Ca2LaInN in P4/mmm
functional: r2SCAN+rVV10
net magnetic moment μ: 0.12 Bohr magnetons per atom